Zr3Co4Ge2Si2 (#71), neutral V(Si), 33-atom cell / optB88-vdW / density of states within about 0.4 eV of the Fermi level 0.747 states/eV per atom
ordered Hf0.25Zr0.75Sb0.5P0.5 (#156), neutral Hf(Sb) (next to 3 Hf and 3 Zr), 32-atom cell / PBEsol / density of states within about 0.4 eV of the Fermi level 0.465 states/eV per atom
FePd7 (#139) / r2SCAN / density of states within about 0.4 eV of the Fermi level 0.874 states/eV per atom / spin polarisation near the Fermi level -34.02 % / largest spin moment on one atom 3.600 μB
Mg3Sc12Zr (#123) / r2SCAN+SOC / density of states within about 0.4 eV of the Fermi level 1.460 states/eV per atom
TiMoC2 (#166) / PBEsol / density of states within about 0.4 eV of the Fermi level 0.348 states/eV per atom
RuIrO4 (#109), neutral H(i), 24-atom cell / r2SCAN / density of states within about 0.4 eV of the Fermi level 0.434 states/eV per atom
MgLa2Y (C2/m), neutral Y vacancy, 32-atom cell / LDA / density of states within about 0.4 eV of the Fermi level 1.258 states/eV per atom
ZrTa2C3 (#71) / r2SCAN / density of states within about 0.4 eV of the Fermi level 0.267 states/eV per atom